DFT results

MnRa2B6O12 (R-3) by r2SCAN+U => electron density of states mass 0.30 m_e, effective density of conduction states at 300 K 4.1e+18 per cm³, distance to the next conduction band of its spin 1.20 eV, distance to the conduction bottom of the other spin 0.10 eV, hole mass 6.0 m_e, hole density of states mass 6.3 m_e
C22H24O8 (P-1) by r2SCAN+rVV10 => electron density of states mass 5.8 m_e, effective density of conduction states at 300 K 3.5e+20 per cm³, distance to the next conduction band 0.22 eV, hole mass 6.8 m_e, hole density of states mass 8.5 m_e, effective density of valence states at 300 K 6.2e+20 per cm³
Sn2Na3ClF6 (R-3c) by r2SCAN => electron density of states mass 3.0 m_e, effective density of conduction states at 300 K 1.3e+20 per cm³, distance to the next conduction band 0.00 eV, hole mass 1.2 m_e, hole density of states mass 5.1 m_e, effective density of valence states at 300 K 2.9e+20 per cm³
Mo6HfTl8O24 (C2/m) by r2SCAN => electron density of states mass 4.9 m_e, effective density of conduction states at 300 K 2.7e+20 per cm³, distance to the next conduction band 0.01 eV, hole mass 4.4 m_e, hole density of states mass 4.3 m_e, effective density of valence states at 300 K 2.3e+20 per cm³
CrLiGe2O6 (P21/c) by r2SCAN+U => electron density of states mass 2.9 m_e, effective density of conduction states at 300 K 1.2e+20 per cm³, distance to the next conduction band of its spin 0.00 eV, distance to the conduction bottom of the other spin 0.31 eV, hole mass 7.8 m_e, hole density of states mass 5.9 m_e
ScKS4 (P4/nbm) by r2SCAN => electron density of states mass 3.7 m_e, effective density of conduction states at 300 K 1.8e+20 per cm³, distance to the next conduction band 0.30 eV, hole mass 0.45 m_e, hole density of states mass 1.1 m_e, effective density of valence states at 300 K 3e+19 per cm³
RuKO3 (R-3) by r2SCAN => electron density of states mass 30 m_e, effective density of conduction states at 300 K 4e+21 per cm³, distance to the next conduction band of its spin 0.29 eV, hole mass 1.6 m_e, hole density of states mass 6.1 m_e, effective density of valence states at 300 K 3.8e+20 per cm³
C13H15FN2O3 (P-1) by r2SCAN+rVV10 => electron density of states mass 12 m_e, effective density of conduction states at 300 K 1.1e+21 per cm³, distance to the next conduction band 0.14 eV, hole mass 12 m_e, hole density of states mass 8.0 m_e, effective density of valence states at 300 K 5.7e+20 per cm³
KLi3Ni4F12 (Im-3) by r2SCAN+U => electron density of states mass 14 m_e, effective density of conduction states at 300 K 1.3e+21 per cm³, distance to the next conduction band of its spin 0.00 eV, hole mass 6.4 m_e, hole density of states mass 12 m_e, effective density of valence states at 300 K 1e+21 per cm³
α′-gallium(III) sulfide (Cc) by r2SCAN => electron density of states mass 0.28 m_e, effective density of conduction states at 300 K 3.8e+18 per cm³, distance to the next conduction band 0.59 eV, hole mass 1.3 m_e, hole density of states mass 2.5 m_e, effective density of valence states at 300 K 1e+20 per cm³
Bi4Al7CrO18 (P2) by r2SCAN+U => electron density of states mass 0.49 m_e, effective density of conduction states at 300 K 8.7e+18 per cm³, distance to the next conduction band of its spin 0.81 eV, distance to the conduction bottom of the other spin 0.02 eV, hole mass 8.0 m_e, hole density of states mass 4.3 m_e
C12H24Cl2CuN4O18Sr2 (P-1) by r2SCAN+rVV10 => electron density of states mass 14 m_e, effective density of conduction states at 300 K 1.4e+21 per cm³, distance to the next conduction band of its spin 0.59 eV, distance to the conduction bottom of the other spin 0.57 eV, hole density of states mass 11 m_e, effective density of valence states at 300 K 8.7e+20 per cm³
MgCrSi2O6 (Pbca) by r2SCAN+U => electron density of states mass 15 m_e, effective density of conduction states at 300 K 1.4e+21 per cm³, distance to the next conduction band of its spin 0.00 eV, hole density of states mass 30 m_e, effective density of valence states at 300 K 4.1e+21 per cm³, distance to the next valence band of its spin 0.00 eV
iron thiogallate (FeGa2S4) (P-3m1) by r2SCAN+rVV10 => electron density of states mass 7.6 m_e, effective density of conduction states at 300 K 5.3e+20 per cm³, distance to the next conduction band of its spin 0.00 eV, hole mass 6.2 m_e, hole density of states mass 9.3 m_e, effective density of valence states at 300 K 7.1e+20 per cm³
TlBa2TaO6 (I4/m) by r2SCAN => electron density of states mass 0.57 m_e, effective density of conduction states at 300 K 1.1e+19 per cm³, distance to the next conduction band 2.01 eV, hole mass 0.91 m_e, hole density of states mass 9.6 m_e, effective density of valence states at 300 K 7.4e+20 per cm³
MnRb4Br7 (C2/m) by r2SCAN+U+rVV10 => electron density of states mass 5.4 m_e, effective density of conduction states at 300 K 3.1e+20 per cm³, distance to the next conduction band of its spin 2.80 eV, hole mass 5.3 m_e, hole density of states mass 9.3 m_e, effective density of valence states at 300 K 7.1e+20 per cm³
ReCdO4I (C2/m) by r2SCAN => electron density of states mass 6.3 m_e, effective density of conduction states at 300 K 3.9e+20 per cm³, distance to the next conduction band 0.01 eV, hole mass 2.9 m_e, hole density of states mass 4.8 m_e, effective density of valence states at 300 K 2.6e+20 per cm³
VSrBaS4 (P21/m) by r2SCAN+rVV10 => electron density of states mass 2.7 m_e, effective density of conduction states at 300 K 1.1e+20 per cm³, distance to the next conduction band of its spin 0.01 eV, distance to the conduction bottom of the other spin 0.64 eV, hole mass 4.4 m_e, hole density of states mass 4.0 m_e
Na2LiZnCl5 (Cmc21) by r2SCAN => electron density of states mass 0.49 m_e, effective density of conduction states at 300 K 8.6e+18 per cm³, distance to the next conduction band 0.78 eV, hole mass 3.0 m_e, hole density of states mass 8.2 m_e, effective density of valence states at 300 K 5.9e+20 per cm³
C2H7CeO8S (P-1) by r2SCAN+rVV10 => electron density of states mass 23 m_e, effective density of conduction states at 300 K 2.8e+21 per cm³, distance to the next conduction band of its spin 0.00 eV, distance to the conduction bottom of the other spin 0.78 eV, hole density of states mass 19 m_e, effective density of valence states at 300 K 2.1e+21 per cm³
CsY(SO4)2 (P-3) by r2SCAN => electron density of states mass 1.7 m_e, effective density of conduction states at 300 K 5.6e+19 per cm³, distance to the next conduction band 0.12 eV, hole mass 11 m_e, hole density of states mass 19 m_e, effective density of valence states at 300 K 2.1e+21 per cm³
C24H23NO5S (P1) by r2SCAN+rVV10 => electron density of states mass 7.4 m_e, effective density of conduction states at 300 K 5.1e+20 per cm³, distance to the next conduction band 1.27 eV, hole mass 19 m_e, hole density of states mass 12 m_e, effective density of valence states at 300 K 1.1e+21 per cm³
ZnRbP3O9 (R32) by r2SCAN => electron density of states mass 0.53 m_e, effective density of conduction states at 300 K 9.6e+18 per cm³, distance to the next conduction band 2.45 eV, hole mass 6.6 m_e, hole density of states mass 12 m_e, effective density of valence states at 300 K 1.1e+21 per cm³
MgFe4P4O16 (P-1) by r2SCAN+U => electron density of states mass 17 m_e, effective density of conduction states at 300 K 1.8e+21 per cm³, distance to the next conduction band of its spin 0.09 eV, hole density of states mass 25 m_e, effective density of valence states at 300 K 3.2e+21 per cm³, distance to the next valence band of its spin 0.97 eV